{"formula": "Fr2NiF6", "sg": "Fm-3m", "xc": "PET-MAD-S 1.6 (machine-learned potential)", "remark": "without LO-TO splitting", "ω_max(Γ) [cm⁻¹]": 624}
{"formula": "MnRu", "sg": "Pm-3m, #221", "xc": "DFT-r2SCAN", "remark": "without LO-TO splitting", "ω_max(Γ) [cm⁻¹]": 228}
{"formula": "RbKZnS", "sg": "F-43m, #216", "xc": "SevenNet-0 (machine-learned potential)", "remark": "without LO-TO splitting", "ω_max(Γ) [cm⁻¹]": 107}
{"formula": "Pb2Cd2ZnSe5", "sg": "Cm", "xc": "MACE-MPA-0 (machine-learned potential)", "remark": "without LO-TO splitting", "ω_max(Γ) [cm⁻¹]": 189}
{"formula": "LiCa2AgP2", "sg": "P-6m2, #187", "xc": "SOGGA11", "remark": "without LO-TO splitting", "ω_max(Γ) [cm⁻¹]": 394}
{"formula": "Pb2Hg2ZnTe5", "sg": "I-4m2", "xc": "MACE-MPA-0 (machine-learned potential)", "remark": "without LO-TO splitting", "ω_max(Γ) [cm⁻¹]": 137}
{"formula": "Ga4Al2As3P3", "sg": "P3m1, #156", "xc": "PET-OMAD-S (machine-learned potential)", "remark": "without LO-TO splitting", "ω_max(Γ) [cm⁻¹]": 441}
{"formula": "HfTa3CN2", "sg": "Imm2", "xc": "PET-OMAD-S (machine-learned potential)", "remark": "without LO-TO splitting", "ω_max(Γ) [cm⁻¹]": 697}
{"formula": "InAl2As2Sb", "sg": "Cm", "xc": "PET-OMAD-S (machine-learned potential)", "remark": "without LO-TO splitting", "ω_max(Γ) [cm⁻¹]": 343}
{"formula": "BaCo3Cu2", "sg": "P6/mmm, #191", "xc": "DFT-HSE06", "remark": "without LO-TO splitting", "ω_max(Γ) [cm⁻¹]": 212}
{"formula": "La4PbAsTe2", "sg": "P2/m, #10", "xc": "MACE-MPA-0 (machine-learned potential)", "remark": "without LO-TO splitting", "ω_max(Γ) [cm⁻¹]": 136}
{"formula": "Cd3In", "sg": "Pm-3m, #221", "xc": "DFT-r2SCAN", "remark": "without LO-TO splitting", "ω_max(Γ) [cm⁻¹]": 118}
{"formula": "MoSiC2", "sg": "P-4m2", "case": "at 7.5 GPa", "xc": "DFT-r2SCAN", "remark": "without LO-TO splitting", "ω_max(Γ) [cm⁻¹]": 729}
{"formula": "InYAl2N4", "sg": "P3m1, #156", "case": "under biaxial strain of -3% in the (0001) plane", "xc": "DFT-PBEsol", "remark": "without LO-TO splitting", "ω_max(Γ) [cm⁻¹]": 797}
{"formula": "Co2Pt5Pd3Si5", "sg": "R3m, #160", "xc": "PET-OMat-S (machine-learned potential)", "remark": "without LO-TO splitting", "ω_max(Γ) [cm⁻¹]": 415}
{"formula": "Cd3Hg3Se2Te4", "sg": "Cm", "xc": "MACE-MPA-0 (machine-learned potential)", "remark": "without LO-TO splitting", "ω_max(Γ) [cm⁻¹]": 156}
{"formula": "La2Pd4Al3Si", "sg": "P-4m2, #115", "xc": "SevenNet-0 (machine-learned potential)", "remark": "without LO-TO splitting", "ω_max(Γ) [cm⁻¹]": 266}
{"formula": "CdZrN2", "sg": "I41/amd, #141", "xc": "DFT (LDA)", "remark": "without LO-TO splitting", "ω_max(Γ) [cm⁻¹]": 516}
{"formula": "V4Fe7RhSi4", "sg": "P-43m, #215", "xc": "MACE-MPA-0 (machine-learned potential)", "remark": "without LO-TO splitting", "ω_max(Γ) [cm⁻¹]": 388}
{"formula": "Ti8V", "sg": "I4/mmm", "xc": "MACE-MPA-0 (machine-learned potential)", "remark": "without LO-TO splitting", "ω_max(Γ) [cm⁻¹]": 172}
{"formula": "C4F4S3", "sg": "P-1", "xc": "rVV10", "remark": "without LO-TO splitting", "ω_max(Γ) [cm⁻¹]": 1466}
{"formula": "GaAl4N5", "sg": "I4/m, #87", "xc": "DFT-PBEsol", "remark": "without LO-TO splitting", "ω_max(Γ) [cm⁻¹]": 686}
{"formula": "SrRhCl6", "sg": "R-3m, #166", "xc": "SevenNet-0 (machine-learned potential)", "remark": "without LO-TO splitting", "ω_max(Γ) [cm⁻¹]": 308}
{"formula": "W2CoNiAl4", "sg": "P4/mmm, #123", "xc": "MACE-MPA-0 (machine-learned potential)", "remark": "without LO-TO splitting", "ω_max(Γ) [cm⁻¹]": 318}